r2SCAN meta-GGA run on MnHg3Se4 (P-43m), no spin finished: DOS within ~0.4 eV of EF = 0.603 states/eV per atom, total energy relative to the ferromagnetically initialized calculation = 2751 meV per Mn atom
rev-vdW-DF2 run on ordered VS0.5Se1.5 (Pmm2, orthorhombic) finished: DOS within ~0.4 eV of EF = 0.464 states/eV per atom, spin polarization near EF = -21.89 %, maximum site-projected spin moment = 0.923 μ_B